At the DFT (r2SCAN) level, the (11-23) surface of Ca2Pd3Ag14 (space group R-3m) shows a surface energy γ of 1.03 J/m².

At the DFT (r2SCAN) level, a (10-14)-oriented surface of calcium zirconate (CaZrO3) (space group R-3) shows a surface energy γ of 1.08 J/m².

According to DFT (r2SCAN), a (011)-oriented surface of Nb2GeN (space group Cmcm) has a surface energy γ of 1.30 J/m².

At the DFT (r2SCAN) level, a (11-1)-oriented surface of monoclinic Bi2Rh shows a surface energy γ of 0.84 J/m².

At the r2SCAN+rVV10 level, a (010)-oriented surface of NaSn6Ge24MoTe32 (space group P1) shows a surface energy γ of 0.36 J/m².

According to DFT (r2SCAN), a (110)-oriented surface of intermetallic Mg3Co2Ga7 (space group C2/c) (without spin polarization) has a surface energy γ of 1.07 J/m².

At the r2SCAN+rVV10 level, a (100)-oriented surface of aluminum rhodium sulfide AlRh2S4 (space group C2/m) shows a surface energy γ of 0.80 J/m².

At the r2SCAN+rVV10 level, the (112) surface of tetragonal CsAuI3 perovskite (space group I4/mmm) shows a surface energy γ of 0.20 J/m².

According to r2SCAN+rVV10, a (001)-oriented surface of bismuth aluminum sulfide BiAlS3 (space group Pm) has a surface energy γ of 0.14 J/m².

According to DFT (r2SCAN), a (01-12)-oriented surface of hR24-tungsten triboride has a surface energy γ of 2.96 J/m².

According to r2SCAN+rVV10, a (11-2)-oriented surface of germanium selenide (GeSe) (space group Cc) has a surface energy γ of 0.42 J/m².

According to r2SCAN+rVV10, a (001)-oriented surface of intermetallic PtAg2 (space group C2/m) has a surface energy γ of 1.43 J/m².

According to DFT (r2SCAN), a (130)-oriented surface of niobium gold nitride Nb2AuN (space group Cmcm) has a surface energy γ of 1.89 J/m².

At the DFT (r2SCAN) level, the (11-20) surface of Sc4Hf3ZrFe16 (space group R3m) shows a surface energy γ of 2.43 J/m².

At the DFT (r2SCAN) level, a (101)-oriented surface of intermetallic MoBe12 (space group I4/mmm) shows a surface energy γ of 2.36 J/m².

At the DFT (r2SCAN) level, a (01-14)-oriented surface of rubidium scandium thorium selenide RbSc3Th2Se6 (space group P-3m1) shows a surface energy γ of 0.50 J/m².